Calculated properties

rev-vdW-DF2 on r2SCAN+rVV10 geometries gives the reaction P=O + H2 → P(H)-OH of one molecule with one P=O bond in amorphous phosphosilicate with a 1:8 phosphorus-to-silicon atom ratio (represented by Si32P4O74) (for one 1.45 Å double bond taken because it yields a low product, the attacked P being bonded to 4 O and the double-bonded O to 1 P) (remark: the same calculation in r2SCAN+rVV10 missed its lab check on reaction energies; the glass is a bond-switching model) a reaction energy (from the free gas and the empty glass, negative if favourable) of 0.59 eV. TASK gives interstitial H near the interface of HfO2/SiO2 on Si(001) (SiO2/Si(001) interface 1 (upper Si face), 1.3 Å into the a-SiO2, bound to 1 Si in the +1 charge state and 1 Si in the -1 state) (remark: one site in one model; a metastable level in HSE06; its rebonding leaves an atom further out short of a bond; not converged with the cell's size; the same calculation in HSE06 missed its lab check) a transition level above valence band of Si (+1/0) of 0.23 eV. LAK on r2SCAN geometries gives an In atom (bonded to 6 O at 2.09 to 2.31 Å) in amorphous ternary oxide containing indium and zinc in a mole ratio of 1 to 5 (melt-quench model no. 5, without defects) (remark: such values missed their lab check, which had only other elements; a learned potential made the glass) a quadrupole coupling C_Q of ¹¹⁵In of 192 MHz. r2SCAN+rVV10 gives K in an interstitial position (K_i) in 3R-MoS2 a Bader charge of the K atom (defect charge +1) of 0.72 e. r2SCAN ΔSCF on r2SCAN+rVV10 geometries gives a C atom (in C3H9Si; bonded to 3 H and Si; one of 3 alike) of the adsorbed product of the step SiHMe3 → SiMe3* + H* on bare Pt(111) (coverage 0.94 per nm²) (remark: its lab check passed, but had no case like this; the program warned about the relaxation's electronic state; the product may have lower forms) a core-level C 1s binding energy (from the Fermi level, calibrated to one measured line) of 282.88 eV. r2SCAN+rVV10 predicts that the band of the rock of NH2 bonded to Si (mixed with the Si-N stretch of NH2 bonded to Si; the higher in wavenumber of 2 such; 4 modes per cell) at the reacting site after the step N-MoF5* + NH3 → N-MoF4(NH2)* + HF (earlier: MoF6 binds at N-H and loses F as HF; one surface proton had also moved) on β-Si3N4(0001) functionalized with NH2 at 6.0/nm² and NH at 6.0/nm² (computational cell 1.5 nm² in area) (remark: not checked against measurements; the product may have lower forms; less sure, as it couples to atoms that were held) has an infrared intensity (per cell, field normal to the surface) of 33 km/mol. r2SCAN ΔSCF gives the S–vacancy complex (S_N–V_N) in AlN (charge -2, atom: N with 4 Al at 1.84 to 2.07 Å, 3.1 Å from the defect) (remark: such values missed their lab check) a core-level N 1s binding-energy shift (relative to the perfect crystal) of -1.84 eV, an initial-state part of the N 1s shift (relative to the perfect crystal) of -1.52 eV and a final-state (screening) part of the N 1s shift (relative to the perfect crystal) of -0.32 eV. LAK on r2SCAN geometries predicts that a Zn atom (neighbours O at 1.94, 1.97, 1.99 and 2.02 Å; nearest metal Zn at 2.72 Å; 4.17 Å from the defect) at an O vacancy with one H 2.1 Å away (charge 0; as H on metal; the missing O was bonded to 1 Ga and 3 Zn; the metals nearest to the vacant site are Ga at 1.7 Å, Zn at 2.1 Å, Zn at 2.4 Å, Zn at 2.4 Å and Zn at 3.3 Å) in amorphous ternary oxide containing gallium and zinc in a mole ratio of 1 to 2 (remark: not checked against measurements; a learned potential made the glass; it may ionize in a larger cell; the isotropic part lacks core polarization; this form is never the stable one in HSE06) has an isotropic ⁶⁷Zn hyperfine coupling of 26.3 MHz, a principal ⁶⁷Zn hyperfine value (smallest in size) of 25.2 MHz, a principal ⁶⁷Zn hyperfine value (middle in size) of 25.6 MHz and a principal ⁶⁷Zn hyperfine value (largest in size) of 28.1 MHz. PBEsol predicts that monoclinic (P21/c) Hf0.5Zr0.5O2 with Tb on 18.8% of the cation sites and compensating vacancies on 4.69% of the O sites (stress-free, one quasi-random Hf13Zr13Tb6O61 cell) (remark: not checked against measurements; the polar phase is strongly distorted; a more distorted form of the stress-free polar phase is lower) has an energy relative to the polar Pca21 phase of -21.2 meV per formula unit. r2SCAN+rVV10 gives a single Al adatom on Ni(111) with both in-plane lattice constants reduced by 1.5% (remark: not checked against measurements) a hopping diffusion barrier in the easiest direction of 0.073 eV. optB88-vdW//rev-vdW-DF2 predicts that the reaction Pt(CH2CHCH2)2* → Pt(CH2CHCH2)(CH2CHCH)* + H* on Si-terminated PtSi(011) (axes b < a < c) precovered with 3.8 N(CH3)2 per nm² (slab area 1.58 × 10⁻¹⁴ cm² per cell) (remark: the same calculation in rev-vdW-DF2 missed its lab check on clean surfaces' barriers) has an activation barrier from the adsorbed reactant of 1.55 eV and an energy of the transition state relative to the gas-phase reactant of -0.46 eV. DD-r2SCAN predicts that Sr on Hf's site in HfZrO4 in Pc (net spin 1 μB at charge +1 and 0 μB at charge 0) (remark: the same atoms are lower as another defect; the host also self-traps holes; from an extrapolated curve; such barriers missed their lab check, and real ones can be far lower) has a classical capture barrier from the configuration-coordinate curves (hole capture at charge 0) of 0.01 eV and a Marcus capture barrier (hole capture at charge 0) of 0.02 eV. HSE06 (partly with r2SCAN force constants) + T-matrix and Boltzmann transport predicts that a Na-for-C substitution (Na_C) in zinc-blende SiC (defect charge +2, spin moment 1 μB, off-site Na configuration, n_def = 1×10²⁰ cm⁻³, scattering by free carriers excluded) (remark: the same calculation in r2SCAN missed its lab check on dopants that give free carriers; the defect's scattering is probably a little low; leaves out scattering by the defect's spin or reorientation; from a small supercell, whose images affect the defect strongly; rough, as an atom is too loosely held to be harmonic) has a reduction of the lattice thermal conductivity at 300 K of 66 % and an added thermal resistivity at 300 K of 3.6 m K/kW. harmonic transition-state theory on optB88-vdW//rev-vdW-DF2 gives the reaction Rh(acac)(cod)* → Rh(cod)* + acac* on Rh(211) precovered with 4.5 Si per nm² (1.78 nm² cell, acac: acetylacetonate, cod: 1,5-cyclooctadiene) (remark: the same calculation in rev-vdW-DF2 missed its lab check on clean surfaces' barriers; only an estimate, as no saddle converged; may be too fast, as any rise to the separated fragments isn't counted) a log10 of the forward rate constant in s⁻¹ (200 °C) of 9.1, a log10 of the forward rate constant in s⁻¹ (300 °C) of 9.8, a log10 of the forward rate constant in s⁻¹ (400 °C) of 10.2 and a log10 of the reaction probability per collision from the gas (300 °C) of 0.0. r2SCAN on r2SCAN+rVV10 geometries predicts that a free-standing (111) slab of monoclinic (P21/c) Hf0.5Zr0.5O2 with 6 cation layers (Hf and Zr in alternate planes, bare, 2 Gd on Hf sites and 1 O vacancy per 49 Å² cell, dopants in the second cation layer) (remark: not checked against measurements) has a solution energy (taking up bixbyite Gd2O3 and giving off monoclinic HfO2) of 0.045 eV per Gd and a change on doping in the vacuum-level step (face near the dopants minus far face) of -0.79 eV. r2SCAN gives an O atom (bonded to 3 In; 3.78 Å from the defect) at interstitial H (charge +1; as a hydroxyl; nearest metals Zn at 2.4 Å, Ga at 2.4 Å, In at 2.4 Å, In at 2.5 Å and Zn at 2.6 Å) in amorphous phase of In-Ga-Zn-O with 5:1:3 cation stoichiometry (remark: not checked against measurements; a learned potential made the glass; without the cell's charged background, about 0.2 eV higher per unit of positive charge; with the core hole its sign may differ) an initial-state O 1s binding-energy shift (relative to its element's mean in the defect-free film) of -0.08 eV and an initial-state O 1s binding-energy shift (relative to the same atom without the defect) of 0.08 eV. r2SCAN+rVV10 gives a ferroelectric Pca2_1 Hf0.5Zr0.5O2(001) film sandwiched between O-terminated IrO2(100) electrodes under short-circuit conditions (8 cation planes thick, ordered alloy, rutile IrO2 strained to fit the film, abrupt single-domain model, polarization counted from cubic fluorite, with 1 O added for each outermost cation at its top interface, polarized away from the top interface) (remark: not checked against measurements; the film became distorted at an interface) an out-of-plane polarization in the film's middle as a share of the bulk's of 54 %. r2SCAN+rVV10 gives the reaction Al-O-H* + Sn(NMe2)4 → Al-O-Sn(NMe2)3* + HNMe2 (next cycle's ligand exchange; following O-H* + AlMe3 → O-AlMe2* + CH4 and then O-AlMe2* + H2O → O-AlMe(OH)* + CH4 and then O-AlMe(OH)* + H2O → O-Al(OH)2* + CH4; the grafted Al is bonded to one O and one OH of the surface) on α-cristobalite SiO2(101) with 4.9 single silanols per nm² (1.63 nm² cell) (remark: the starting surface has a lower form; charges from the smooth valence density) a Bader charge of the reacting O atom at the transition state of -1.43 e, a Bader charge of the reacting H atom at the transition state of 0.56 e, a Bader charge of the reacting Sn atom at the transition state of 2.12 e and a Bader charge of the reacting N atom at the transition state of -1.26 e. harmonic transition-state theory on rev-vdW-DF2 predicts that the reaction IrCp(CO)2* + O* → Ir(cyclo[CCHCHCHCH])(CO)2* + OH* on Ir(111) precovered with 5.0 O per nm² (slab area 1.61 × 10⁻¹⁴ cm² per cell) (remark: this method missed its lab check on clean surfaces' barriers; an adsorbate's ring lies on the surface, and has nearly left its metal; may be too fast, as any rise to the separated fragments isn't counted) has a log10 of the forward rate constant in s⁻¹ (200 °C, per site at unit coverages) of 3.1, a log10 of the forward rate constant in s⁻¹ (300 °C, per site at unit coverages) of 5.0 and a log10 of the forward rate constant in s⁻¹ (400 °C, per site at unit coverages) of 6.3. TASK on r2SCAN geometries gives substitutionally Cl-doped Zn2SnO4 (P4122) (6.25% of O sites, 3.1×10²¹ cm⁻³) (periodic array of neutral dopants, site beside 3 Zn and 1 Sn, at the undoped r2SCAN lattice, no spin-orbit coupling) (remark: not checked against measurements) a shift of the valence band edge on doping (aligned at the host's cores) of -0.098 eV, a spectral weight kept by the valence band edge of 85 %, a share of the valence band edge on Cl of 1.1 %, a shift of the conduction band edge on doping (aligned at the host's cores) of -0.141 eV, a spectral weight kept by the conduction band edge of 94 % and a share of the conduction band edge on Cl of 2.6 %. DD-RSH-CAM predicts that Pt in an interstitial position (Pt_i) in FeSi-type RuSi in P213, no. 198 (remark: an unsure finite-size correction; a lower state may be missing; spin-orbit coupling matters here, and is left out; less sure for a partly filled d or f shell; a charge may not be stable; this method missed its lab check) has a transition level above valence band (+1/0) of 0.03 eV, a transition level below conduction band (+1/0) of 0.44 eV, a transition level above valence band (0/-1) of 0.18 eV, a transition level below conduction band (0/-1) of 0.28 eV, a transition level above valence band (-1/-2) of 0.29 eV and a transition level below conduction band (-1/-2) of 0.18 eV. HSE06 gives the Hf–H complex (Hf_Al–H_i) in alpha-Al2O3 in R-3c, no. 167 (charge-state-specific ground-state geometry) (remark: not checked against measurements) a relaxation volume (charge 0) of 12.7 Å³, a slope of the formation energy with tensile biaxial strain in the (001) plane (charge 0) of -432 meV/% and a slope of the formation energy with tensile strain under uniaxial stress along [100] (charge 0) of -151 meV/%. RPBE gives a single Bi adatom on bare CoSi2(111), ending in a Si-Co-Si trilayer (remark: the same calculation in r2SCAN+rVV10 missed its lab check on barriers) a hopping diffusion barrier in the easiest direction of 0.656 eV. r2SCAN+rVV10 gives the reaction Ti-O + H2S → Ti-SH + H-O of one molecule with one Ti-O bond in TiO2 (amorphous) (in the product state for one representative 1.94 Å Ti–O bond, attacked Ti initially coordinated by 6 O, leaving O by 3 Ti at 113° and 134° to that bond) (remark: a learned potential made the glass; other bonds change too; the molecule splits at another bond first) a Bader charge of the attacked Ti of 2.24 e, a Bader charge of the leaving O of -1.23 e, a Bader charge of the molecule's S of -0.44 e and a Bader charge of the transferred H of 0.67 e. PBEsol gives layered hexagonal (held flat) AlN with Sr on 12.5% of the cation sites and Ge on 12.5% of the cation sites (stress-free, one quasi-random Al36Sr6Ge6N48 cell) (remark: the same calculation in HSE06 missed its lab check) a calculated band gap (counting any defect levels) of 1.26 eV. HSE06 gives Hf_In near the a-HfO2/a-In2O3 interface (6.6 Å into the amorphous In2O3 from interface 1, at a site bonded to 6 O, Fermi level at the VBM of amorphous In2O3, against hcp Hf and tetragonal In) (remark: one site in one model; a hybrid's energy for a metal is a doubtful reference; not checked against measurements) a formation energy (charge +1) of -7.95 eV. rev-vdW-DF2 predicts that the reaction NiCp(NO)* → Ni(NO)* + (Cp)* on Ni/Si-terminated NiSi(111) precovered with 2.6 Si per nm² (1.16 nm² cell) (remark: this method missed its lab check on clean surfaces' barriers; an adsorbed state may be short-lived; the path may rise further; only an estimate, as no saddle converged) has an activation barrier from the adsorbed reactant of 0.98 eV. optB88-vdW//rev-vdW-DF2 gives SiCl3 adsorbed on the Si-terminated Mo3Si(110) surface pre-covered by 11.8 N nm⁻² (slab area 1.35 × 10⁻¹⁴ cm² per cell) (remark: the same calculation in rev-vdW-DF2 missed its lab check on clean surfaces; the surface itself rearranges; the layer rearranges into a lower form than its reference; may include a further rebuilding of the surface) a formation energy (against HCl(g), SiH4(g) and H2(g)) of -3.46 eV and a change in adsorption energy from the clean surface (positive if weaker) of 0.37 eV. r2SCAN ΔSCF gives a vacancy of O next to interstitial H in HfSiO4 in I41/amd (charge -1, atom: Hf with 1 H at 1.92 Å and 7 O at 2.15 to 2.53 Å, 1.8 Å from the defect) (remark: such values missed their lab check, which had only other elements; the frozen core may make Hf's shifts 10 to 20% too large) a core-level Hf 4f binding-energy shift (relative to the perfect crystal) of -1.15 eV, an initial-state part of the Hf 4f shift (relative to the perfect crystal) of -0.61 eV and a final-state (screening) part of the Hf 4f shift (relative to the perfect crystal) of -0.54 eV. HSE06 predicts that Au on Si's site next to interstitial vanadium (V, which isn't a vacancy) in diamond cubic Si in Fd-3m (charge -1, spin 3/2, about C3v symmetry, nucleus: Si with 4 Si at 2.35 to 2.36 Å, 6.09 Å from the atom with the most spin, mean of 6 alike) (remark: sensitive to the k-mesh) has a net spin on the atom (in its Voronoi cell) of -0.007 electrons, a net s spin on the atom (in its PAW sphere) of -0.001 electrons and a net p spin on the atom (in its PAW sphere) of -0.003 electrons. optB88-vdW//rev-vdW-DF2 predicts that the reaction SiH3N(CH3)2* → SiH2N(CH3)2* + H* on Si-terminated MnP-type RhSi(011) (axes b < a < c) precovered with 3.8 PF3 per nm² (1.58 nm² cell) (remark: the same calculation in rev-vdW-DF2 missed its lab check on clean surfaces' barriers; the layer rearranges into a higher form than its reference, and a lower one may exist; an adsorbed state may be short-lived; it may split as it lands) has an activation barrier from the adsorbed reactant of 0.04 eV. rev-vdW-DF2 predicts that the band of the torsion of CH3 bonded to Si (one mode per cell) at the reacting site after the step SiMe3(NMe2) → SiMe3* + NMe2* on clean GaN(10-10) (computational cell 1.0 nm² in area) (remark: not checked against measurements; the product may have lower forms) has an infrared intensity (per cell, field normal to the surface) of 0.0 km/mol.